{"compound": "intermetallic RhPtPd4(001) surface", "space_group": "C2/m", "system": "12.6 Å film", "method": "HSE06 hybrid DFT", "electronic density of states near the Fermi level (within about 0.2 eV) [states/eV per atom]": 1.193}
{"compound": "ScRhAu2", "space_group": "I-4m2", "system": "(100) surface, 4.0 Å film", "method": "SG4", "remark": "doubtful: it includes the strain energy of another functional's geometry", "surface energy per unit area [J/m²]": 1.70}
{"compound": "intermetallic Ca2Au3InGa4", "space_group": "P-4m2", "system": "Al_In defect, 1 in 4", "method": "DFT (PBEsol)", "remark": "doubtful", "electronic density of states near the Fermi level (within about 0.4 eV) [states/eV per atom]": 0.382}
{"compound": "BaSb2P", "space_group": "C2/m", "system": "K_Ba defect, 1 in 8", "method": "r2SCAN meta-GGA", "length of lattice vector a [Å]": 12.41, "lattice parameter b [Å]": 8.585, "c [Å]": 5.373, "mean dopant–neighbour distance over the 7 closest atoms [Å]": 3.601, "relative variation of the volume per atom [%]": 0.074}
{"compound": "Sc3Cu4Si2", "space_group": "P-62m", "method": "MACE-MPA-0 (machine-learned potential)", "volume [Å^3/atom]": 15.6}
{"compound": "intermetallic HfPdCuGa", "space_group": "F-43m", "system": "Mo_Hf defect, 1 in 8", "method": "OFR2", "electronic density of states near the Fermi level (within about 0.4 eV) [states/eV per atom]": 0.334}
{"compound": "ScCoP", "space_group": "Pnma", "system": "(010) surface, 5.6 Å film", "method": "r2SCAN meta-GGA", "surface energy per unit area [J/m²]": 2.15}
{"compound": "Nb2TiSnS4Se4", "space_group": "C2/m", "method": "r²SCAN+rVV10", "average distance between Sn and its 6 nearest neighbours [Å]": 2.547, "average distance between Ti and its 6 nearest neighbours [Å]": 2.448}
{"compound": "SnSi2", "space_group": "Pm", "method": "r2SCAN meta-GGA", "calculated largest E_g near the Fermi energy [eV]": 0.422, "calculated ε(lowest unoccupied) − ε(highest occupied) [eV]": 0.422}
{"compound": "CsMgZn3P3", "space_group": "Pmm2", "method": "r2SCAN meta-GGA", "length of lattice vector a [Å]": 4.077, "lattice parameter b [Å]": 4.177, "c [Å]": 10.45, "density ρ [g/cm^3]": 4.163, "mean nearest-neighbour distance [Å]": 2.598, "average distance between P and its 4 nearest neighbours [Å]": 2.473}
{"compound": "intermetallic Ti3Ga(111) surface", "space_group": "Pm-3m", "system": "6.9 Å film", "method": "r2SCAN meta-GGA", "surface energy per unit area [J/m²]": 2.06}
{"compound": "Ge4SSe3", "space_group": "Pm", "system": "neutral v_S defect (site 1 of 2), 32-atom cell, from the pure elements", "method": "rVV10", "formation enthalpy [eV]": 2.50}
{"compound": "In8P6AsSb", "space_group": "Pm", "system": "neutral As_i defect, 32-atom cell, from the pure elements", "method": "r2SCAN meta-GGA", "remark": "doubtful", "formation enthalpy [eV]": 3.09}
{"compound": "intermetallic Cu3Al", "space_group": "Pm-3n", "method": "r2SCAN meta-GGA", "length of lattice vector a [Å]": 4.610}
{"compound": "Mg2AsPO7", "space_group": "Cm", "system": "neutral v_O defect (site 5 of 5), 55-atom cell, from the pure elements", "method": "DFT-LDA", "remark": "doubtful: it includes the strain energy of another functional's geometry", "formation enthalpy [eV]": 2.41}
{"compound": "SrTiF5", "space_group": "C2/c", "system": "Pb substituting for Ti, 1 in 4", "method": "SevenNet-l3i5 (machine-learned potential)", "energy of substitution [eV]": 2.45}
{"compound": "tungsten molybdenum carbide WMo3C4", "space_group": "Pmn2_1", "system": "neutral Mo_W defect, 32-atom cell, from the pure elements", "method": "DFT (PBEsol)", "formation enthalpy [eV]": 0.04}
{"compound": "bismuth indium sulfide BiInS3", "space_group": "Pnma", "system": "(001) face, 13.0 Å film", "method": "SG4", "IP [eV]": 5.76}
{"compound": "intermetallic Ti2Ta5", "space_group": "I4/mmm", "method": "EAM (force field)", "C44 [GPa]": 81.42, "VRH Poisson's ratio": 0.336, "longitudinal wave velocity of the polycrystalline aggregate [km/s]": 4.224, "transverse wave speed c_T in a polycrystalline solid [km/s]": 2.099, "Θ_D (elastic) [K]": 267.7}
{"compound": "Y2Pd4GaSn3", "space_group": "P-4m2", "method": "DFT (PBEsol)", "electronic density of states near the Fermi level (within about 0.4 eV) [states/eV per atom]": 0.512}
{"compound": "TaNbMo2", "space_group": "P4/mmm", "system": "Zr substituting for Ta, 1 in 8", "method": "HSE06 hybrid DFT", "energy of substitution [eV]": 0.86}
{"compound": "intermetallic ZrPt8", "space_group": "C2/m", "method": "DFT (PBEsol)", "length of lattice vector a [Å]": 9.263, "lattice parameter b [Å]": 8.394, "c [Å]": 3.948, "density ρ [g/cm^3]": 19.74, "mean nearest-neighbour distance [Å]": 2.779, "average distance between Zr and its 12 nearest neighbours [Å]": 2.784}
{"compound": "Pd10Au2SbAs", "space_group": "I4/mmm", "method": "HSE06 hybrid DFT", "calculated VBM–CBM gap [eV]": 0.00}
{"compound": "Mn2Ag2AsS6", "space_group": "C2/m", "system": "(110) surface, 5.1 Å film", "method": "HSE06 hybrid DFT", "remark": "not the ground state", "total magnetic moment per atom [μ_B/atom]": 0.82}
{"compound": "barium palladium boride BaPd4B", "space_group": "Pnma", "system": "(001) face, 6.0 Å film", "method": "r²SCAN+SOC", "WF [eV]": 2.82}
{"compound": "intermetallic Co3AuSn2(10-10) surface", "space_group": "P-3m1", "system": "7.5 Å film", "method": "PBEsol+SOC", "total magnetic moment per atom [μ_B/atom]": 0.78}
{"compound": "intermetallic ScRhCuAl(110) surface", "space_group": "F-43m", "system": "13.1 Å film", "method": "HSE06 hybrid DFT", "calculated VBM–CBM gap [eV]": 0.00}
{"compound": "scandium selenide Sc2Se", "system": "(100)-oriented slab, about 7 Å thick, with Lu for the outermost Sc", "method": "HSEsol", "calculated VBM–CBM gap [eV]": 0.00}
{"compound": "calcium iridium nickel antimonide Ca2IrNi4Sb3", "space_group": "C222", "system": "Cu_Ni defect (site 3 of 3), 1 in 12", "method": "DFT (PBEsol)", "electronic density of states near the Fermi level (within about 0.4 eV) [states/eV per atom]": 0.784}
{"compound": "intermetallic Sr3Zn2Sn2(100) surface", "space_group": "Immm", "system": "11.4 Å film", "method": "BEEF-vdW", "WF [eV]": 3.41}
{"compound": "tin telluride Sn2Te5", "space_group": "C2/m", "method": "DFT (PBEsol)", "volume [Å^3/atom]": 33.1}
{"compound": "magnesium cadmium zinc oxide Mg2CdZnO4", "space_group": "P3m1", "method": "MACE-MPA-0 (machine-learned potential)", "volume [Å^3/atom]": 13.3}